Simulation summary

[HSE06] GaAs (gallium(III) arsenide), Ga on the As site next to an As vacancy (GaAs–VAs), in its lowest form at each charge: transition level above valence band (0/-1) = 0.54 eV, pressure coefficient of the transition level's height above the valence band (0/-1) = 13 meV/GPa, pressure coefficient of the transition level's depth below the conduction band (0/-1) = 104 meV/GPa
[HSE06 (relaxed in HSE06)] Cl occupying the oxygen site in amorphous 1:2:1 In-Ga-Zn oxide, at an O site originally bonded to Ga at 1.84 Å, Ga at 1.93 Å, In at 2.10 Å, Zn at 2.30 Å (remark: a learned potential made the glass; not checked against measurements; one site in one model; includes a lasting rearrangement of the glass): Fermi level, counted upwards from the conduction band minimum, at which the ion takes two electrons and parts into a neutral O vacancy and a distant ion (charge +1) = 0.37 eV
[transition-state theory on HSE06-D3(BJ)//r2SCAN+rVV10] 3C-SiC(001)-2×1 with H on all other surface sites, reaction SiH2Cl2(g) → SiHCl2* + H* (dissociative adsorption) at the two atoms of one dimer (bare Si and bare Si), 1.52 nm² cell (remark: r2SCAN+rVV10 missed its lab check on barriers; a barrierless path may exist): log10 of the rate of crossing the barrier in s⁻¹ (from the gas at 1 Torr, per free site, 1100 °C) = 3.4, log10 of the rate of crossing the barrier in s⁻¹ (from the gas at 1 Torr, per free site, 1350 °C) = 3.2, log10 of the rate of crossing the barrier in s⁻¹ (from the gas at 1 Torr, per free site, 1600 °C) = 3.0, log10 of the rate constant of crossing the barrier in s⁻¹ (from the adsorbed state, 1100 °C) = 11.9, log10 of the rate constant of crossing the barrier in s⁻¹ (from the adsorbed state, 1350 °C) = 12.0, log10 of the rate constant of crossing the barrier in s⁻¹ (from the adsorbed state, 1600 °C) = 12.0
[PBEsol + non-self-consistent spin-orbit coupling on rescaled r2SCAN geometries] Al3Ir (space group P63/mmc, hexagonal), suspended (0001)-oriented film, 0.39 nm in thickness,, 3 atomic layers, both faces Al-terminated and cut 1.32 Å above the next Al/Ir layer, 300 K, current along [11-20] (remark: not checked against measurements; run without spin, though it may be magnetic): ballistic conductance per width = 3.77 G₀/nm, ballistic conductance per cross-sectional area = 0.756 ×10¹⁵ S/m², ratio to the bulk's ballistic conductance per area = 2.83, ratio to the bulk's conductivity (at the same constant relaxation time) = 1.51
[r2SCAN+rVV10] beryllium- and oxygen-doped cubic rocksalt Al0.75Sc0.25N (2.08% of cation sites and 2.08% of anion sites, respectively), stress-free, one quasi-random Al35Sc12BeN47O cell: mean Bader charge of Al = 2.53 e, mean Bader charge of Sc = 1.90 e, mean Bader charge of Be = 1.74 e, mean Bader charge of N = -2.37 e, mean Bader charge of O = -1.56 e
[PBEsol on r2SCAN geometries] TiSi (titanium monosilicide) (space group Pnma, orthorhombic), Co(i) migration, axes b < c < a (remark: not checked against measurements): migration barrier (along [010]) = 1.82 eV, migration barrier (in all three dimensions) = 2.13 eV, solution energy at the highest saddle (against bulk Co) = 3.23 eV
[r2SCAN+rVV10] bare ruthenium (0001) substrate, band of the C-H stretch of CH3 bonded to N (the 2nd highest in wavenumber of 7 such; 2 modes per cell) at the reacting site after the step Ta(NMe2)5 → Ta(NMe2)4* + NMe2*, 1.0 nm² cell (remark: not checked against measurements; the product may have lower forms): infrared intensity (per cell, field normal to the surface) = 4.8 km/mol
[PBEsol on r2SCAN geometries] initially clean Cu(111) with 6.1 O atoms added per nm², recoil ejection of Cu from the surface, kick along the outward normal to the Cu atom, which has 9 Cu-Cu and 1 Cu-O bonds to the surface and lies 1.13 Å below the highest atom, 0.66 nm² cell at 0 K (remark: the same calculation in r2SCAN missed its lab check on differences between elements' cohesive energies): frozen-atom removal energy (to take neutral Cu far away with every atom frozen) = 5.35 eV
[PBE0-D3(BJ) on r2SCAN+rVV10 geometries] organosilicate glass (SiCOH) in porous form (methyl:Si = 2:3, cell formula Si27C18O45H54), reaction Si-CH3 + CH3OH → Si-OCH3 + CH4 of one molecule with one Si-CH3 bond, at one 1.84 Å bond picked for a low transition state, with the attacked Si bonded to 3 O and 1 C, and the leaving C to 3 H and 1 Si at angles of 110°, 111° and 111° to the bond (remark: not checked against measurements; the glass is a bond-switching model): energy of the molecule beside the bond before it reacts (relative to the free gas and the empty glass) = -0.52 eV
[ωB97M-V/C-PCM//B3LYP-D4] Ga-As bond breaking by HF(aq) in GaAs modeled as a Ga(OH)2(H2O)-AsH2 cluster, no further explicit waters, etchant at 1 mol/L, a path on which the metal first binds the new group (remark: this method missed its lab check; includes the metal's uptake of water; the metal may hold too few waters): Gibbs energy of the reactant complex relative to the separated reactants (25 °C) = -6.6 kJ/mol, Gibbs energy of the first transition state relative to the separated reactants (Ga-F forms, Ga-O breaks and H transfer, 25 °C) = 22.8 kJ/mol, Gibbs energy of the first intermediate relative to the separated reactants (with the bond whole and a new group other than water on the metal, 25 °C) = -42.1 kJ/mol, Gibbs energy of the second transition state relative to the separated reactants (2 H transfers, 25 °C) = 58.4 kJ/mol, Gibbs energy of the second intermediate relative to the separated reactants (with the bond whole and a new group other than water on the metal, 25 °C) = 12.7 kJ/mol, Gibbs energy of the product complex relative to the separated reactants (25 °C) = -7.2 kJ/mol
[RPBE] Ge (germanium) (space group Fd-3m, cubic), ordered alloy formed by replacing 1 out of every 16 Ge atoms with Si, neutral Ge15Si cell of symmetry F-43m, in shear on (111) along [11-2], other stresses relaxed: true shear stress (at 1.4% shear strain) = 0.53 GPa, true shear stress (at 3.5% shear strain) = 1.28 GPa, true shear stress (at 7% shear strain) = 2.40 GPa, true shear stress (at 10.5% shear strain) = 3.36 GPa, true shear stress (at 14% shear strain) = 4.13 GPa, true shear stress (at 17.5% shear strain) = 4.69 GPa
[r2SCAN] amorphous In-Ga oxide (In:Ga = 2:1), O atom (bonded to 2 In and 1 Ga; 3.80 Å from the defect) at interstitial H (charge -1; as H on metal; nearest metals In at 1.7 Å, Ga at 2.6 Å, In at 2.8 Å, In at 3.0 Å and In at 3.4 Å) (remark: not checked against measurements; a learned potential made the glass; usually not the lowest form at this charge; includes a lasting rearrangement of the glass; without the cell's charged background, about 0.2 eV higher per unit of positive charge; with the core hole its sign may differ): initial-state O 1s binding-energy shift (relative to its element's mean in the defect-free film) = -0.37 eV, initial-state O 1s binding-energy shift (relative to the same atom without the defect) = 0.19 eV
[ωB97M-V/SMD//B3LYP-D4] the aqueous cleavage of the Si-C bond of SiF3-CH2OH (a cluster model of a low-k film, as made or after a plasma) by acid hydrolysis with H3O⁺, 3 further explicit waters, etchant at 1 mol/L, associative path (remark: this method missed its lab check; the change with temperature is unreliable; probably too high, as the hydronium must stay beside the bond): Gibbs energy barrier at 80 °C (largest rise from the reactants or any minimum reached first) = 181.2 kJ/mol, log10 of the Eyring rate per bond in s⁻¹ (80 °C, 1 mol/L of etchant) = -13.9, Gibbs energy barrier at 160 °C (largest rise from the reactants or any minimum reached first) = 198.9 kJ/mol, log10 of the Eyring rate per bond in s⁻¹ (160 °C, 1 mol/L of etchant) = -11.0
[RPBE ΔSCF on r2SCAN+rVV10 geometries] Mo(110) with half a monolayer of O adsorbed at three-fold hollows in a (2×1) pattern, C atom (in C13H17HfO; bonded to 3 H and C; 3.0 Å above the adsorbate-free surface's top heavy atom) of reacted Hf(MeCp)2Me(OMe) (split into C13H17HfO (on Mo and O) and CH3 (on Mo)), coverage 0.55 per nm² (remark: not checked against measurements; other products may be lower): core-level C 1s binding-energy shift (relative to C bonded to 3 H and C in gaseous Hf(MeCp)2Me(OMe), after adding the adsorbate-free surface's work function) = -0.37 eV
[rev-vdW-DF2] bare Ta(110), ordered monolayer of the sulfonic acid C4H10O3S (R-SO3H → RSO3* + ½ H2, R = butyl), 3.72 molecules per nm², 2 per cell (remark: not checked against measurements): reaction energy per molecule (from the uncoated surface and the gas, negative if favourable) = -2.75 eV, reaction energy per area (from the uncoated surface and the gas, negative if favourable) = -10.3 eV/nm², work function of the uncoated surface = 4.99 eV
[rev-vdW-DF2//r2SCAN+rVV10] fluorinated monoclinic HfO2(-111), with 18.3 F per nm², reaction Hf* + 4 F* + 3 H2O(g) → Hf vacancy + HfF(OH)3(g) + 3 HF(g) at a top Hf atom (originally bonded to 6 F; already out on the surface, 6.3 Å from its lattice site), in a rebuilt form of the surface, 1.31 nm² cell (remark: r2SCAN+rVV10 missed its lab check on which materials etch; the surface has many rebuilt forms, and lower ones may exist; the surface is metastable, as it has a lower form): overall reaction energy per atom removed = 3.58 eV
[HSE06] amorphous gallium zinc oxide (1:2 Ga:Zn) with one O replaced by N, at an O site originally bonded to Ga at 1.89 Å, Ga at 1.95 Å, Zn at 2.09 Å, Zn at 2.15 Å (remark: a learned potential made the glass; not checked against measurements, and a related check on crystals missed; the RPA puts such levels lower in energy; one site in one model; may include the glass's own relaxation): transition level below conduction band (+1/-1) = 0.91 eV
[LAK on r2SCAN geometries] amorphous Ga-Zn oxide (Ga:Zn = 2:1), Ga atom (bonded to 4 O at 1.82 to 1.88 Å) (the lower in coupling of 2 such), defect-free, quenched sample 8 (remark: such values missed their lab check; a learned potential made the glass): quadrupole coupling C_Q of ⁷¹Ga = -18.9 MHz
[optB88-vdW//rev-vdW-DF2] CCHCHCHC* → CHCHCHC* + C* on Rh(100) (remark: the same calculation in rev-vdW-DF2 missed its lab check): activation barrier from the adsorbed reactant = 1.26 eV
[r2SCAN on HSE06 geometries] h-boron nitride, Si on the B site next to Si on the B site (SiB–SiB), at the measured lattice, charge +1, spin 1/2, about C1 symmetry, nucleus: N with 1 B at 1.43 Å and 2 Si at 1.65 to 1.71 Å, 1.71 Å from the atom with the most spin: quadrupole coupling eQVzz/h of ¹⁴N = -1.80 MHz, net spin on the atom (in its Voronoi cell) = 0.077 electrons
[r2SCAN+rVV10] clean TiN(100), reaction CoCp2 → Co(C5H5)* + C5H5* (dissociative adsorption), 1.16 nm² cell: zero-point correction to the reaction energy (from the separated reactants to the product) = 0.00 eV
[HSE06] rutile GeO2 (space group P42/mnm), Sc on Ge's site: distance from the Sc atom to its nearest neighbour, O (charge 0) = 1.96 Å, displacement of the Sc atom from the lattice site (charge 0) = 0.13 Å, distance from the Sc atom to its nearest neighbour, O (charge -1) = 2.02 Å, displacement of the Sc atom from the lattice site (charge -1) = 0.00 Å
[LAK on r2SCAN geometries] amorphous In-Ga-Zn oxide (In:Ga:Zn = 5:1:6), O atom (neighbours Zn at 1.97 Å (which has 5 O), Zn at 1.99 Å (5 O), Zn at 2.01 Å (5 O), In at 2.17 Å (5 O); 2.9 Å from the defect) at an O vacancy holding one H (charge 0; as H on metal; the missing O was bonded to 1 In, 1 Ga and 2 Zn; nearest metals Ga at 1.6 Å, In at 2.0 Å, Zn at 2.6 Å, Zn at 2.7 Å and Zn at 2.7 Å) (remark: a learned potential made the glass; it may ionize in a larger cell; this form is never the stable one in HSE06): net s spin on the atom (in its PAW sphere) = 0.005 electrons, net p spin on the atom (in its PAW sphere) = 0.057 electrons
[rev-vdW-DF2] adlayer of atomic Zr on Al-terminated D023-ZrAl3(110), 1.47 nm² cell (remark: lies above a mixture of thinner and denser layers in rev-vdW-DF2): work function (2.7 per nm²) = 3.50 eV, mean Bader charge per adsorbate (2.7 per nm²) = 0.45 e, work function (4.1 per nm²) = 3.54 eV, mean Bader charge per adsorbate (4.1 per nm²) = 0.41 e, work function (5.4 per nm²) = 3.59 eV, mean Bader charge per adsorbate (5.4 per nm²) = 0.38 e